First-principles data

Compound; Case; Functional; Remark; Energy of removal at the most favourable site found, using surface ligands where any are needed [eV]
Ge(111) terminated with 1 ML H (one per top Ge atom) and carrying an extra 1.6 H/nm²; removal of one surface atom as GeH(g), 1.25 nm² cell; rev-vdW-DF2//r2SCAN+rVV10; "not checked against measurements; a rebuilt layer, which a real surface needn't reach; an upper bound"; 4.81